DFT results

formula	space group	theory	density [g/cm³]	energy above competing phases [meV/atom]
Cu₂O₄Pb	I4₁/a	DFT-r2SCAN	8.65	4